At the LDA+U level, siderite (FeCO3) (spins ferromagnetic) shows a density of states N(E) averaged over approximately E_F ± 0.4 eV of 0.510 states/eV per atom, a spin polarization near the Fermi level of -100 % and a highest spin magnetic moment among all atomic sites of 3.615 μ_B. Experimentally, FeCO3 (calcite type, R-3c) has an ordered moment of 5 μB (for Fe, neutron diffraction).
According to GGA-PBE, Ba4Mg2In2Si3Ge in Fmm2 (+1% uniaxial strain along [001]) has a density of states N(E) averaged over approximately E_F ± 0.4 eV of 0.476 states/eV per atom.
According to AM05, Ni9Al3C in P4/mmm (at 3 GPa) has a density of states N(E) averaged over approximately E_F ± 0.4 eV of 0.636 states/eV per atom.
According to GGA-PBEsol, intermetallic TaCu5 in P6_322 (remark: doubtful: the average over energy may be far from the value at the Fermi level itself, and can even change the other way) has a density of states N(E) averaged over approximately E_F ± 0.4 eV of 0.552 states/eV per atom.